Mg3Co3Si8 (space group F-43m)
functional: r2SCAN
Bader partial charge averaged over Mg sites: 1.57 e
Bader partial charge averaged over Co sites: -1.13 e
Bader partial charge averaged over Si sites: -0.15 e

rhombohedral ZrCuAl₂ (space group R3̄m)
functional: r2SCAN
Bader partial charge averaged over Zr sites: 1.19 e
Bader partial charge averaged over Cu sites: -1.88 e
Bader partial charge averaged over Al sites: 0.35 e